{"formula": "Na4Np3S8V", "sg": "R-3m", "xc": "DFT (r2SCAN)", "mean atoms-in-molecules (AIM) basin volume for Na [Å³]": 9.3, "mean atoms-in-molecules (AIM) basin volume for Np [Å³]": 19.9, "mean atoms-in-molecules (AIM) basin volume for V [Å³]": 12.7, "mean atoms-in-molecules (AIM) basin volume for S [Å³]": 31.2}
{"formula": "Ga2ScSrZn2", "sg": "P-3m1", "xc": "DFT (r2SCAN)", "mean atoms-in-molecules (AIM) basin volume for Sr [Å³]": 21.0, "mean atoms-in-molecules (AIM) basin volume for Sc [Å³]": 11.8, "mean atoms-in-molecules (AIM) basin volume for Zn [Å³]": 20.9, "mean atoms-in-molecules (AIM) basin volume for Ga [Å³]": 25.3}